Calculated properties

Q: What does DD-r2SCAN give for Mn_Ti in rutile titanium dioxide (net spin 4 μB at charge -1 and 5 μB at charge -2) (remark: depends on the cell's size; from an extrapolated curve; such values missed their lab check)?
A: The reorganisation energy λ for q = -2, starting at the q = -1 equilibrium geometry is 1.15 eV and the Huang-Rhys parameter for charge state -2, from the relaxed geometry of charge state -1 is 26.

Task: estimate the PBE0-D3(BJ)//ωB97X-D3(BJ) result for the pre-reactive complex for the oxidative addition reaction Ru(CH2CHCH2)2 + Si2H6 → Ru(CH2CHCH2)2(SiH3)2 in the gas phase (singlet) (remark: not checked against measurements).
Answer: enthalpy change from the free reactants at 298 K -143.6 kJ/mol